Computed values

Formula; Symmetry; System; Functional; Remark; Result
boron nitride; #216; Al interstitial, in the lowest form on its migration path; r²SCAN; not checked against measurements; "minimum eigenvalue of the elastic dipole tensor P(q = +3), electron chemical potential at the VBM (positive for a defect that expands the host) 36.3 eV; middle of the three eigenvalues of the elastic dipole P, charge state q = +3, Fermi level pinned at the VBM, P > 0 for expansion 41.7 eV; largest principal value of the elastic dipole tensor in charge state +3 with the Fermi level at the VBM (positive for lattice expansion) 41.7 eV"
beta-silicon nitride; -; P–Ti complex (P_Si–Ti_Si), in its lowest form at each charge; DD-r2SCAN; "the supercell may bias an open shell's anisotropy; not checked against measurements"; "minimum eigenvalue of the elastic dipole tensor P(q = -2), electron chemical potential at the VBM (positive for a defect that expands the host) 12.8 eV; middle of the three eigenvalues of the elastic dipole P, charge state q = -2, Fermi level pinned at the VBM, P > 0 for expansion 14.2 eV; largest principal value of the elastic dipole tensor in charge state -2 with the Fermi level at the VBM (positive for lattice expansion) 29.3 eV"
cubic yttrium oxide; -; Hf–vacancy complex (Hf_Y–Vac_O), in its lowest form at each charge; DD-r2SCAN; "the supercell may bias an open shell's anisotropy; not checked against measurements"; "minimum principal component of the elastic dipole tensor for q = 0 (positive = expansive) -7.1 eV; middle principal value of the elastic dipole tensor Pij at q = 0 (positive = expands the crystal) -4.7 eV; maximum eigenvalue of the elastic dipole tensor Pij for q = 0 (positive = expansive) -2.1 eV"
MgO; Fm-3m; Sc on Mg's site next to Ti on Mg's site, in its lowest form at each charge; HSE; "the supercell may bias an open shell's anisotropy; not checked against measurements"; "minimum eigenvalue of the elastic dipole tensor P(q = +1), electron chemical potential at the VBM (positive for a defect that expands the host) 5.6 eV; middle of the three eigenvalues of the elastic dipole P, charge state q = +1, Fermi level pinned at the VBM, P > 0 for expansion 7.7 eV; largest principal value of the elastic dipole tensor in charge state +1 with the Fermi level at the VBM (positive for lattice expansion) 9.4 eV"
3C-silicon carbide; -; Ta interstitial, in the lowest form on its migration path; r²SCAN; not checked against measurements; "minimum eigenvalue of the elastic dipole tensor P(q = +4), electron chemical potential at the VBM (positive for a defect that expands the host) 24.5 eV; middle of the three eigenvalues of the elastic dipole P, charge state q = +4, Fermi level pinned at the VBM, P > 0 for expansion 24.9 eV; largest principal value of the elastic dipole tensor in charge state +4 with the Fermi level at the VBM (positive for lattice expansion) 25.3 eV"
θ-Al2O3; C2/m; N on O's site next to a vacancy of O, in the lowest form on its migration path; DD-r2SCAN; "a rival form or path lies close; not checked against measurements"; "minimum eigenvalue of the elastic dipole tensor P(q = -1), electron chemical potential at the VBM (positive for a defect that expands the host) -2.1 eV; middle of the three eigenvalues of the elastic dipole P, charge state q = -1, Fermi level pinned at the VBM, P > 0 for expansion 2.4 eV; largest principal value of the elastic dipole tensor in charge state -1 with the Fermi level at the VBM (positive for lattice expansion) 5.4 eV"
Cu2O; Pn-3m; interstitial Ni, in the lowest form on its migration path; GGA-PBEsol; "a rival form or path lies close; the supercell may bias an open shell's anisotropy; not checked against measurements"; "minimum eigenvalue of the elastic dipole tensor P(q = +1), electron chemical potential at the VBM (positive for a defect that expands the host) 6.1 eV; middle of the three eigenvalues of the elastic dipole P, charge state q = +1, Fermi level pinned at the VBM, P > 0 for expansion 6.1 eV; largest principal value of the elastic dipole tensor in charge state +1 with the Fermi level at the VBM (positive for lattice expansion) 7.0 eV"
zinc-blende GaAs; F-43m; As on Ga's site next to C on As's site, in its lowest form at each charge; r²SCAN; -; "minimum eigenvalue of the elastic dipole tensor P(q = -1), electron chemical potential at the VBM (positive for a defect that expands the host) -8.0 eV; middle of the three eigenvalues of the elastic dipole P, charge state q = -1, Fermi level pinned at the VBM, P > 0 for expansion -8.0 eV; largest principal value of the elastic dipole tensor in charge state -1 with the Fermi level at the VBM (positive for lattice expansion) -5.6 eV"
wurtzite beryllium oxide; -; Ni–vacancy complex (Ni_Be–Vac_Be), in the lowest form on its migration path; GGA-PBEsol; "a rival form or path lies close; the supercell may bias an open shell's anisotropy; not checked against measurements"; "minimum eigenvalue of the elastic dipole tensor P(q = -2), electron chemical potential at the VBM (positive for a defect that expands the host) 7.3 eV; middle of the three eigenvalues of the elastic dipole P, charge state q = -2, Fermi level pinned at the VBM, P > 0 for expansion 13.8 eV; largest principal value of the elastic dipole tensor in charge state -2 with the Fermi level at the VBM (positive for lattice expansion) 24.3 eV"
2H-aluminum nitride; -; Zr–N complex (Zr_Al–N_i), in its lowest form at each charge; HSE; not checked against measurements; "minimum eigenvalue of the elastic dipole tensor P(q = -2), electron chemical potential at the VBM (positive for a defect that expands the host) 4.1 eV; middle of the three eigenvalues of the elastic dipole P, charge state q = -2, Fermi level pinned at the VBM, P > 0 for expansion 30.9 eV; largest principal value of the elastic dipole tensor in charge state -2 with the Fermi level at the VBM (positive for lattice expansion) 39.0 eV"
beta-gallium oxide; -; Fe–Mg complex (Fe_Ga–Mg_Ga), in its lowest form at each charge; HSE; "the supercell may bias an open shell's anisotropy; not checked against measurements"; "minimum eigenvalue of the elastic dipole tensor P(q = -1), electron chemical potential at the VBM (positive for a defect that expands the host) 5.3 eV; middle of the three eigenvalues of the elastic dipole P, charge state q = -1, Fermi level pinned at the VBM, P > 0 for expansion 5.6 eV; largest principal value of the elastic dipole tensor in charge state -1 with the Fermi level at the VBM (positive for lattice expansion) 6.0 eV"
wurtzite gallium nitride; #186; Ca–Fe complex (Ca_Ga–Fe_Ga), in its lowest form at each charge; r²SCAN; not checked against measurements; "minimum eigenvalue of the elastic dipole tensor P(q = -1), electron chemical potential at the VBM (positive for a defect that expands the host) 12.9 eV; middle of the three eigenvalues of the elastic dipole P, charge state q = -1, Fermi level pinned at the VBM, P > 0 for expansion 14.7 eV; largest principal value of the elastic dipole tensor in charge state -1 with the Fermi level at the VBM (positive for lattice expansion) 15.4 eV"
monoclinic zirconia; -; Pt interstitial, in the lowest form on its migration path; GGA-PBEsol; "a rival form or path lies close; not checked against measurements"; "minimum eigenvalue of the elastic dipole tensor P(q = +2), electron chemical potential at the VBM (positive for a defect that expands the host) 6.6 eV; middle of the three eigenvalues of the elastic dipole P, charge state q = +2, Fermi level pinned at the VBM, P > 0 for expansion 15.1 eV; largest principal value of the elastic dipole tensor in charge state +2 with the Fermi level at the VBM (positive for lattice expansion) 17.0 eV"
α-quartz SiO2; P3221; Zr on Si's site next to interstitial K, in its lowest form at each charge; r²SCAN; "depends on the cell's size; not checked against measurements"; "minimum eigenvalue of the elastic dipole tensor P(q = +1), electron chemical potential at the VBM (positive for a defect that expands the host) 4.2 eV; middle of the three eigenvalues of the elastic dipole P, charge state q = +1, Fermi level pinned at the VBM, P > 0 for expansion 11.1 eV; largest principal value of the elastic dipole tensor in charge state +1 with the Fermi level at the VBM (positive for lattice expansion) 19.7 eV"
o-hafnium oxide; #29; Ti–H complex (Ti_Hf–H_i), in its lowest form at each charge; r²SCAN; not checked against measurements; "minimum eigenvalue of the elastic dipole tensor P(q = +1), electron chemical potential at the VBM (positive for a defect that expands the host) -10.0 eV; middle of the three eigenvalues of the elastic dipole P, charge state q = +1, Fermi level pinned at the VBM, P > 0 for expansion -1.9 eV; largest principal value of the elastic dipole tensor in charge state +1 with the Fermi level at the VBM (positive for lattice expansion) -1.0 eV"
cassiterite (tin dioxide); -; Al–Nb complex (Al_Sn–Nb_Sn), in its lowest form at each charge; DD-r2SCAN; "the supercell may bias an open shell's anisotropy; not checked against measurements"; "minimum eigenvalue of the elastic dipole tensor P(q = +1), electron chemical potential at the VBM (positive for a defect that expands the host) -17.6 eV; middle of the three eigenvalues of the elastic dipole P, charge state q = +1, Fermi level pinned at the VBM, P > 0 for expansion -16.8 eV; largest principal value of the elastic dipole tensor in charge state +1 with the Fermi level at the VBM (positive for lattice expansion) -3.1 eV"
zinc-blende InP; F-43m; Cd on In's site next to O on P's site, in its lowest form at each charge; r²SCAN; -; "minimum principal component of the elastic dipole tensor for q = 0 (positive = expansive) -8.2 eV; middle principal value of the elastic dipole tensor Pij at q = 0 (positive = expands the crystal) -8.2 eV; maximum eigenvalue of the elastic dipole tensor Pij for q = 0 (positive = expansive) -4.0 eV"
HfSiO4; I41/amd; Al on Si's site next to F on O's site, in its lowest form at each charge; DD-r2SCAN; "the supercell may bias an open shell's anisotropy; not checked against measurements"; "minimum eigenvalue of the elastic dipole tensor P(q = +1), electron chemical potential at the VBM (positive for a defect that expands the host) 4.7 eV; middle of the three eigenvalues of the elastic dipole P, charge state q = +1, Fermi level pinned at the VBM, P > 0 for expansion 7.0 eV; largest principal value of the elastic dipole tensor in charge state +1 with the Fermi level at the VBM (positive for lattice expansion) 13.5 eV"
hexagonal close-packed titanium; -; Mn-vacancy complex (Mn_Ti–Vac_Ti), in the lowest form on its migration path; RPBE; "a rival form or path lies close; the same calculation in PBEsol missed its lab check"; "lowest principal value of the force dipole tensor (positive when it dilates the crystal) -8.2 eV; intermediate eigenvalue of the elastic dipole tensor (positive for lattice expansion) -6.8 eV; P1 (elastic dipole principal values ordered P1 ≥ P2 ≥ P3, positive for dilatation of the crystal) -5.4 eV"
C-type scandium oxide; -; F–F complex (F_O–F_O), in its lowest form at each charge; r²SCAN; not checked against measurements; "minimum principal component of the elastic dipole tensor for q = 0 (positive = expansive) 3.4 eV; middle principal value of the elastic dipole tensor Pij at q = 0 (positive = expands the crystal) 4.8 eV; maximum eigenvalue of the elastic dipole tensor Pij for q = 0 (positive = expansive) 9.5 eV"
CuAu-type InGaAs2; -; C–C complex (C_As–C_As), an ordered alloy, in its lowest form at each charge; DD-r2SCAN; not checked against measurements; "minimum eigenvalue of the elastic dipole tensor P(q = +2), electron chemical potential at the VBM (positive for a defect that expands the host) -7.3 eV; middle of the three eigenvalues of the elastic dipole P, charge state q = +2, Fermi level pinned at the VBM, P > 0 for expansion -3.0 eV; largest principal value of the elastic dipole tensor in charge state +2 with the Fermi level at the VBM (positive for lattice expansion) 2.1 eV"
hcp cobalt; #194; Ga-vacancy complex (Ga_Co–Vac_Co), in the lowest form on its migration path; GGA-PBEsol; "a rival form or path lies close; the same calculation in RPBE missed its lab check"; "lowest principal value of the force dipole tensor (positive when it dilates the crystal) -3.1 eV; intermediate eigenvalue of the elastic dipole tensor (positive for lattice expansion) -1.9 eV; P1 (elastic dipole principal values ordered P1 ≥ P2 ≥ P3, positive for dilatation of the crystal) -1.0 eV"
Si2N2O; Cmc21; C on N's site next to C on N's site, in its lowest form at each charge; HSE; not checked against measurements; "minimum eigenvalue of the elastic dipole tensor P(q = +2), electron chemical potential at the VBM (positive for a defect that expands the host) -7.9 eV; middle of the three eigenvalues of the elastic dipole P, charge state q = +2, Fermi level pinned at the VBM, P > 0 for expansion 2.7 eV; largest principal value of the elastic dipole tensor in charge state +2 with the Fermi level at the VBM (positive for lattice expansion) 19.2 eV"
zinc-blende GaP; F-43m; vanadium (V, which isn't a vacancy) on Ga's site, in its lowest form at each charge; DD-r2SCAN; not checked against measurements; "minimum eigenvalue of the elastic dipole tensor P(q = -1), electron chemical potential at the VBM (positive for a defect that expands the host) 0.9 eV; middle of the three eigenvalues of the elastic dipole P, charge state q = -1, Fermi level pinned at the VBM, P > 0 for expansion 0.9 eV; largest principal value of the elastic dipole tensor in charge state -1 with the Fermi level at the VBM (positive for lattice expansion) 4.8 eV"